DFT results

* Pt2Pd2Zn [Immm]: DFT-HSE06 theoretical band gap E_g 0.0 eV
* YPt2Au3 [Imm2]: HISS theoretical band gap E_g 0.0 eV
* KHTe [P21/m]: r2SCAN50+SOC theoretical band gap E_g 5.5 eV
* CaMnSi2O6 [R-3]: GW (G0W0@r2SCAN) theoretical band gap E_g 3.9 eV
* GeSc2Te4 [R3m]: optB88-vdW theoretical band gap E_g 0.0 eV
* ordered AgZn0.5Cd0.5 [I-4m2], on the lattice of Ag2ZnIn: HSE03 theoretical band gap E_g 0.0 eV
* In2Ga2AsP2Sb [P2], +1% biaxial strain in the (100) plane: HISS theoretical band gap E_g 0.9 eV
* TiSnO4 [I-4m2], +4.5% biaxial strain in the (001) plane, other dimensions held: DFT (LDA) theoretical band gap E_g 2.2 eV
* FrAgO2 [Cmcm]: DFT-HSE06 theoretical band gap E_g 2.7 eV
* Y2In2BN5 [R-3m]: HISS theoretical band gap E_g 2.5 eV
* BeHgCdSe3 [Imm2]: r2SCAN-L theoretical band gap E_g 0.7 eV
* SrNb2S6 [C2/m]: DFT-HSE06 theoretical band gap E_g 1.7 eV